In4Te2Se3 in C2/m by r2SCAN+rVV10 → calculated VBM–CBM gap 0.00 eV
Ca₅Ga₆O₁₄ (calcium gallium oxide) in Cmc2₁, No. 36, (011) facet by DFT-r2SCAN → E_surf 1.24 J m-2
Si₂BP in I-42d, No. 122 by DFT-r2SCAN → calculated Kane parameter E_p for the transition across the lowest direct bandgap 0.00 eV
Sr₂MnHfO₆ (strontium manganese hafnium oxide) in I4/m, No. 87 by r2SCAN+U (remark: without scattering by spins) → a-axis lattice thermal conductivity κ_lat at 300 K (r2SCAN+U, phonon BTE) 3.98 W/(m K), lattice contribution to the thermal conductivity along b at 300 K (Peierls–Boltzmann equation, r2SCAN with a Hubbard U correction) 3.98 W/(m K), phonon thermal conductivity in the c direction at 300 K from the BTE with r2SCAN+U force constants 4.39 W/(m K), largest eigenvalue of κ_lat (r2SCAN+U, phonon BTE, T = 300 K) 4.39 W/(m K), average lattice thermal conductivity of the isotopically pure crystal at 300 K (BTE, r2SCAN+U) 4.12 W/(m K)